First-principles data

crystal; case; theory; remark; result
amorphous InGaZnO4; "O atom (bonded to 2 In and 1 Ga; 3.41 Å from the defect) at an O vacancy with one H 4.0 Å away (charge -1; as H on metal; the missing O was bonded to 1 In, 1 Ga and 1 Zn; the metals nearest to the vacant site are Ga at 1.4 Å, In at 1.7 Å, Zn at 2.2 Å, Zn at 3.3 Å and In at 3.5 Å)"; LAK on r²SCAN geometries; "such values missed their lab check; a learned potential made the glass; metals trap two of the electrons, and in HSE06 such forms are almost never as stable as charge +1"; quadrupole coupling C_Q of ¹⁷O 3.57 MHz
amorphous indium gallium zinc oxide with an atomic ratio of In:Ga:Zn = 1:4:1; "O atom (neighbours Ga at 1.88 Å (which has 4 O), Ga at 1.95 Å (5 O), Ga at 1.95 Å (4 O); 3.85 Å from the defect) at an O vacancy (charge 0; the missing O was bonded to 2 Ga and 1 Zn; nearest metals Ga at 1.5 Å, Ga at 1.6 Å, Zn at 2.7 Å, Ga at 3.0 Å and Ga at 3.5 Å)"; r2SCAN; "such values missed their lab check; a learned potential made the glass"; "quadrupole coupling C_Q of ¹⁷O 5.59 MHz; field-gradient asymmetry η 0.36"
indium gallium oxide (amorphous, 2 In per 1 Ga); "O atom (bonded to 3 In and 1 Ga; 2.94 Å from the defect) at an O vacancy with one H 2.6 Å away (charge -1; as H on metal; the missing O was bonded to 3 In and 1 Ga; the metals nearest to the vacant site are In at 1.7 Å, Ga at 2.2 Å, In at 2.2 Å, Ga at 2.5 Å and Ga at 3.5 Å)"; LAK on r²SCAN geometries; "such values missed their lab check; a learned potential made the glass; metals trap two of the electrons, and in HSE06 such forms are almost never as stable as charge +1"; quadrupole coupling C_Q of ¹⁷O 2.75 MHz
amorphous indium gallium zinc oxide with an atomic ratio of In:Ga:Zn = 2:1:1; "O atom (bonded to 3 In and 1 Zn; 3.81 Å from the defect) at interstitial H (charge -1; as a hydroxyl; nearest metals Ga at 2.2 Å, Zn at 2.3 Å, In at 2.4 Å, In at 3.0 Å and In at 3.0 Å)"; LAK on r²SCAN geometries; "such values missed their lab check; a learned potential made the glass; it may ionize in a larger cell; metals trap two of the electrons, and in HSE06 such forms are almost never as stable as charge +1"; quadrupole coupling C_Q of ¹⁷O -3.23 MHz
amorphous indium gallium zinc oxide with an atomic ratio of In:Ga:Zn = 2:1:3; O atom (bonded to 3 In and 1 Zn at 1.90 to 2.28 Å), defect-free, quenched sample 3; r2SCAN; "such values missed their lab check; a learned potential made the glass"; "quadrupole coupling C_Q of ¹⁷O 1.54 MHz; field-gradient asymmetry η 0.26"
amorphous indium gallium zinc oxide with an atomic ratio of In:Ga:Zn = 2:3:1; O atom (bonded to 1 In, 1 Ga and 1 Zn at 1.84 to 2.06 Å), defect-free, quenched sample 4; r2SCAN; "such values missed their lab check; a learned potential made the glass"; "quadrupole coupling C_Q of ¹⁷O 5.58 MHz; field-gradient asymmetry η 0.58"
amorphous indium gallium zinc oxide with an atomic ratio of In:Ga:Zn = 1:3:2; "O atom (bonded to 1 Ga and 3 Zn; 3.68 Å from the defect) at interstitial H (charge -1; as a hydroxyl; nearest metals Zn at 2.3 Å, Zn at 2.4 Å, Ga at 2.6 Å, In at 2.6 Å and In at 3.0 Å)"; LAK on r²SCAN geometries; "such values missed their lab check; a learned potential made the glass; metals trap two of the electrons, and in HSE06 such forms are almost never as stable as charge +1"; quadrupole coupling C_Q of ¹⁷O -2.84 MHz
amorphous In-Ga oxide (In:Ga = 1:5); "O atom (bonded to 1 In and 2 Ga; to 2 In and 1 Ga without the defect; 3.59 Å from the defect) at interstitial H (charge -1; as a hydroxyl; nearest metals Ga at 2.5 Å, Ga at 2.6 Å, Ga at 2.8 Å, Ga at 3.0 Å and Ga at 3.2 Å)"; LAK on r²SCAN geometries; "such values missed their lab check; a learned potential made the glass; metals trap two of the electrons, and in HSE06 such forms are almost never as stable as charge +1; includes a lasting rearrangement of the glass"; quadrupole coupling C_Q of ¹⁷O 5.44 MHz
amorphous Ga-Zn oxide (Ga:Zn = 2:1); "O atom (bonded to 2 Ga and 1 Zn; 3.94 Å from the defect) at an O vacancy (charge +2; the missing O was bonded to 2 Ga and 1 Zn; nearest metals Zn at 1.8 Å, Ga at 2.1 Å, Ga at 2.6 Å, Zn at 3.0 Å and Ga at 3.3 Å)"; HSE06 on r²SCAN geometries; "such values missed their lab check; a learned potential made the glass"; quadrupole coupling C_Q of ¹⁷O 4.09 MHz
amorphous Ga-Zn oxide (Ga:Zn = 5:1); "O atom (bonded to 2 Ga and 1 Zn; 2.54 Å from the defect) at interstitial H (charge -1; as a hydroxyl; nearest metals Ga at 2.5 Å, Zn at 2.5 Å, Ga at 2.6 Å, Ga at 2.7 Å and Ga at 2.9 Å)"; LAK on r²SCAN geometries; "such values missed their lab check; a learned potential made the glass; metals trap two of the electrons"; quadrupole coupling C_Q of ¹⁷O 4.70 MHz
amorphous indium gallium zinc oxide with an atomic ratio of In:Ga:Zn = 1:3:6; "O atom (bonded to 2 In and 2 Zn; 2.52 Å from the defect) at an O vacancy holding two H (charge 0; as two H on metals; the missing O was bonded to 1 Ga and 3 Zn; nearest metals Ga at 1.6 Å, Zn at 2.1 Å, Zn at 2.2 Å, Zn at 2.7 Å and Zn at 3.4 Å)"; HSE06 on r²SCAN geometries; "such values missed their lab check; a learned potential made the glass"; quadrupole coupling C_Q of ¹⁷O -1.88 MHz
amorphous indium gallium zinc oxide with an atomic ratio of In:Ga:Zn = 4:1:1; "O atom (bonded to 4 In; 2.79 Å from the defect) at an O vacancy (charge +2; the missing O was bonded to 2 In and 1 Ga; nearest metals In at 2.5 Å, Ga at 2.6 Å, In at 2.6 Å, In at 3.2 Å and In at 3.5 Å)"; r2SCAN; "such values missed their lab check; a learned potential made the glass"; "quadrupole coupling C_Q of ¹⁷O -2.37 MHz; field-gradient asymmetry η 0.81"
amorphous indium gallium zinc oxide with an atomic ratio of In:Ga:Zn = 1:2:1; "O atom (bonded to 1 In, 1 Ga and 1 Zn; 2.87 Å from the defect) at interstitial H (charge -1; as H on metal; nearest metals Zn at 1.7 Å, Ga at 1.9 Å, Zn at 2.4 Å, Ga at 2.5 Å and In at 3.4 Å)"; LAK on r²SCAN geometries; "such values missed their lab check; a learned potential made the glass; usually not the lowest form at this charge"; quadrupole coupling C_Q of ¹⁷O 3.73 MHz
amorphous In-Ga oxide (In:Ga = 1:1); "O atom (of a hydroxyl; neighbours Ga at 2.03 Å (which has 5 O), Ga at 2.10 Å (5 O), In at 2.31 Å (6 O); H at 0.971 Å; 0.97 Å from the defect) at interstitial H (charge +1; as a hydroxyl; nearest metals Ga at 2.5 Å, In at 2.6 Å, Ga at 2.6 Å, Ga at 2.7 Å and In at 2.8 Å)"; r2SCAN; "such values missed their lab check; a learned potential made the glass; includes a lasting rearrangement of the glass"; "quadrupole coupling C_Q of ¹⁷O -6.73 MHz; field-gradient asymmetry η 0.37"
indium gallium oxide (amorphous, 3 In per 1 Ga); "O atom (bonded to 3 In and 1 Ga; 3.71 Å from the defect) (the lower in coupling of 2 such) at interstitial H (charge -1; as a hydroxyl; nearest metals Ga at 2.3 Å, In at 2.6 Å, In at 2.8 Å, Ga at 3.0 Å and In at 3.3 Å)"; LAK on r²SCAN geometries; "such values missed their lab check; a learned potential made the glass; the structure isn't a minimum in HSE06; it may ionize in a larger cell; metals trap two of the electrons, and in HSE06 such forms are almost never as stable as charge +1; includes a lasting rearrangement of the glass"; quadrupole coupling C_Q of ¹⁷O -1.41 MHz
amorphous indium gallium zinc oxide with an atomic ratio of In:Ga:Zn = 1:1:2; "O atom (bonded to 1 In and 3 Zn; 2.72 Å from the defect) at an O vacancy holding one H (charge -1; as H on metal; the missing O was bonded to 1 In and 3 Zn; nearest metals Zn at 1.7 Å, In at 1.8 Å, Zn at 2.2 Å, Zn at 2.5 Å and Zn at 3.5 Å)"; r2SCAN; "such values missed their lab check; a learned potential made the glass; it may ionize in a larger cell; metals trap two of the electrons, and in HSE06 such forms are almost never as stable as charge +1"; "quadrupole coupling C_Q of ¹⁷O -1.62 MHz; field-gradient asymmetry η 0.57"